First-principles data

| crystal | space group | system | theory | result |
|---|---|---|---|---|
| BaPd2Ag4 | I4/mmm | (100) surface, 10.5 Å film | r2SCAN | ⟨d_NN⟩ 2.790 Å; z_max − z_min of the slab's atomic positions 9.896 Å; shortest interatomic distance d_min 2.645 Å |
| Al2 Ga1 N3(010) | Cc, #9 | 4.7 Å thick layer | HSE06 | ⟨d_NN⟩ 1.824 Å; z_max − z_min of the slab's atomic positions 3.090 Å; shortest interatomic distance d_min 1.783 Å |
| HfMoN2 | Pnma | (010) surface, 4.5 Å film | r2SCAN | ⟨d_NN⟩ 2.025 Å; z_max − z_min of the slab's atomic positions 3.015 Å; shortest interatomic distance d_min 1.979 Å |
| As2 K5 Rb1(11-20) | P3m1, #156 | 5.8 Å thick layer | r2SCAN | ⟨d_NN⟩ 3.320 Å; z_max − z_min of the slab's atomic positions 3.823 Å; shortest interatomic distance d_min 3.220 Å |
| Ga1 P1(001) | P4_2/mnm, #136 | 7.7 Å thick layer | HSE06 | ⟨d_NN⟩ 2.311 Å; z_max − z_min of the slab's atomic positions 6.143 Å; shortest interatomic distance d_min 2.294 Å |
| Ba1 Ge1 Ni1 | - | thin (001)-oriented layer, thickness t ≈ 8 Å (ordered-cell indices), Sn substitution at the outermost Ge sites | PBEsol | ⟨d_NN⟩ 2.610 Å; vertical distance between the top and bottom atoms 7.146 Å; d_NN between a substituted site and the rest of the film 2.459 Å |
| VMo4Ir5 | P4/mmm | (110) surface, 7.7 Å film | r2SCAN | ⟨d_NN⟩ 2.606 Å; z_max − z_min of the slab's atomic positions 5.665 Å; shortest interatomic distance d_min 2.558 Å |
| K2VBr6 | Fm-3m | (111) surface, 5.9 Å film | r2SCAN | ⟨d_NN⟩ 2.687 Å; z_max − z_min of the slab's atomic positions 2.895 Å; shortest interatomic distance d_min 2.488 Å |
| In1 Pt1 Zr1(110) | F-43m, #216 | 6.7 Å thick layer | r2SCAN | ⟨d_NN⟩ 2.695 Å; z_max − z_min of the slab's atomic positions 4.635 Å; shortest interatomic distance d_min 2.650 Å |
| Ge1 Hf6 Sn2(10-10) | P-62m, #189 | 19.6 Å thick layer | r2SCAN | ⟨d_NN⟩ 2.820 Å; z_max − z_min of the slab's atomic positions 17.86 Å; shortest interatomic distance d_min 2.677 Å |
| Cu1 In4 Pd5(110) | P4/mmm, #123 | 9.1 Å thick layer | r2SCAN | ⟨d_NN⟩ 2.700 Å; z_max − z_min of the slab's atomic positions 7.323 Å; shortest interatomic distance d_min 2.580 Å |
| Ta3Ge2 | P4/mbm | (100) surface, 13.6 Å film | r2SCAN | ⟨d_NN⟩ 2.607 Å; z_max − z_min of the slab's atomic positions 12.35 Å; shortest interatomic distance d_min 2.564 Å |
| Mn1 Se8 Ti4(001) | F-43m, #216 | 5.2 Å thick layer | PBEsol | ⟨d_NN⟩ 2.433 Å; z_max − z_min of the slab's atomic positions 3.002 Å; shortest interatomic distance d_min 2.408 Å |
| S1 Te1 Y2(11-20) | P6_3/mmc, #194 | 10.0 Å thick layer | r2SCAN | ⟨d_NN⟩ 2.766 Å; z_max − z_min of the slab's atomic positions 8.695 Å; shortest interatomic distance d_min 2.633 Å |
| Ti2W2C3 | C2/m | (110) surface, 8.7 Å film | r2SCAN | ⟨d_NN⟩ 2.056 Å; z_max − z_min of the slab's atomic positions 7.693 Å; shortest interatomic distance d_min 1.966 Å |
| C1 Mo1 V1(11-20) | P3m1, #156 | 5.9 Å thick layer | r2SCAN | ⟨d_NN⟩ 1.995 Å; z_max − z_min of the slab's atomic positions 4.609 Å; shortest interatomic distance d_min 1.935 Å |